First-principles data

Task: estimate the PBEsol result for a single Ir atom adsorbed on the Ti(0001) surface at a biaxial tensile strain of 1.5%.
Answer: d_min(adatom–Ti) at the saddle point of the lowest-energy hopping path 2.32 Å, height h at the TS of the most favorable hop, above the top atom of the clean surface 1.64 Å and unsigned Hirshfeld spin moment of the adatom in the transition state for the easiest hop 0.00 μ_B

Q: What does rev-vdW-DF2 give for a single Ag adatom on the adsorbate-free Ti-terminated TiN(111) face (remark: the program warned about an electronic state)?
A: The d_min(adatom–Ti) at the lowest-energy adsorption site is 2.75 Å, the adatom height at the lowest-energy site, relative to the outermost atom of the clean surface is 2.13 Å, the Bader charge in the most favourable adsorption site is -0.63 e and the Hirshfeld spin moment (absolute value) of the adsorbed atom at its global-minimum adsorption site is 0.08 μ_B.

Task: estimate the PBEsol result for an isolated Ti adatom on 2 ML of pseudomorphic Ti on Ta(110) (remark: the added element's arrangement is assumed).
Answer: d_min(adatom–Ti) at the lowest-energy adsorption site 2.20 Å, adatom height at the lowest-energy site, relative to the outermost atom of the clean surface 1.83 Å and Hirshfeld spin moment (absolute value) of the adsorbed atom at its global-minimum adsorption site 1.06 μ_B

Task: estimate the PBEsol result for a single Mo adatom on Cu(100) with Ti in a quarter of its top layer (remark: the added element's arrangement is assumed).
Answer: d_min(adatom–Ti) at the saddle point of the lowest-energy hopping path 2.33 Å, height h at the TS of the most favorable hop, above the top atom of the clean surface 1.33 Å, Bader charge at the saddle point of the lowest-barrier hop -0.32 e and unsigned Hirshfeld spin moment of the adatom in the transition state for the easiest hop 0.03 μ_B

Q: What does r²SCAN+rVV10 give for a lone iridium adatom at an A step on Ir(111) whose edge has titanium in every second site (remark: the added element's arrangement is assumed)?
A: The closest Ti contact distance at the base of the step is 2.52 Å, the Bader atomic charge at the step foot is -0.34 e and the size of the Hirshfeld local spin moment at the step foot is 0.00 μ_B.